r²SCAN+rVV10 predicts that a ferroelectric Pca2_1 Hf₀.₅Zr₀.₅O₂(001) film sandwiched between W(110) electrodes under short-circuit conditions (8 cation planes thick, ordered alloy, bcc W strained to fit the film, abrupt single-domain model, polarization counted from cubic fluorite, with Y in place of all the outermost cations and 1/2 O removed for each outermost cation at its top interface, at the top electrode) (remark: this method missed its lab check; includes any change in the interface's bonding) has a ferroelectric modulation of the electron barrier height (polarisation away from minus towards the electrode) of 1.60 eV, an electron barrier for polarization away from the electrode minus that for polarization toward it, with the difference scaled to a thick film of 1.81 eV and an effective screening length λ_eff of 0.146 Å.

RPBE//rev-vdW-DF2 gives alpha-Al₂O₃ (remark: not checked against measurements) a harmonic formation enthalpy at 298 K relative to solid Al and gaseous O₂ at 1 bar of -2.743 eV per atom.